InBSb2 (No. 51) was studied in DFT-LDA, where its D(E) averaged from about 0.2 eV below to about 0.2 eV above EF equals 0.336 states/eV per atom.
Within GGA-PBEsol, MnFePdNi5 (No. 123) (-1.5% isotropic strain within the (001) plane) is found to have a V/N of 11.2 Å^3/atom.
Within PET-OMat-S (machine-learned potential), NiCu2Ru (P4/mmm) is found to have a C44 of 96.46 GPa, a Poisson's ratio (Hill) of 0.356, a longitudinal acoustic velocity (polycrystalline average) of 4.922 km s⁻¹, a transverse sound velocity vt of the polycrystalline aggregate of 2.326 km s⁻¹ and a ΘD (elastic) of 338.3 K.
Mo3N2 (No. 160) was studied in DFT-LDA, where its D(E) averaged from about 0.2 eV below to about 0.2 eV above EF equals 0.537 states/eV per atom.